We ran DFT-r2SCAN on RbWO3 (No. 221) and found that its ΔHf is -2.22 eV atom⁻¹.
When Li2WTcO6 (No. 146) is calculated with DFT-r2SCAN, the ΔHf is -2.16 eV atom⁻¹.
When Rb2Gd4Cu4S9 (No. 12) is calculated with DFT-r2SCAN, the ΔHf is -1.62 eV atom⁻¹.
We ran r2SCAN+rVV10 on RbPt2S3 (No. 166) and found that its ΔHf is -0.79 eV atom⁻¹.
We ran r2SCAN+rVV10 on Na2RuNbO6 (No. 148) and found that its ΔHf is -2.10 eV atom⁻¹.
We ran DFT-PBE on CrTiN2 (Imm2) and found that its ΔHf is -1.04 eV atom⁻¹.
When Ac2NiCoO6 (Fm-3m) is calculated with DFT-r2SCAN, the ΔHf is -2.52 eV atom⁻¹.
We ran DFT-r2SCAN on C14 Laves phase ZrTc2 and found that its ΔHf is -0.35 eV atom⁻¹.
We ran DFT-r2SCAN on KCu2Cl3 (No. 63) and found that its ΔHf is -1.12 eV atom⁻¹.
We ran DFT-PBE on BaVS3 (Cmmm) and found that its ΔHf is -1.29 eV atom⁻¹.
When FeAlRh2O6 (No. 187) is calculated with r2SCAN+U, the ΔHf is -1.73 eV atom⁻¹.
We ran r2SCAN+rVV10 on K2NiBr6 (P63mc) and found that its ΔHf is -1.07 eV atom⁻¹.
We ran r2SCAN+U on LiMn3O2(BO3) (No. 40) and found that its ΔHf is -2.19 eV atom⁻¹.
When Pb2HfTiO6 (P4mm) is calculated with DFT-HSE06, the ΔHf is -2.47 eV atom⁻¹.
When Ta2RuB2 (No. 127) is calculated with DFT-r2SCAN, the ΔHf is -0.73 eV atom⁻¹.
When Nd3Cu3Sb4 (No. 220) is calculated with r2SCAN+rVV10, the ΔHf is -0.90 eV atom⁻¹.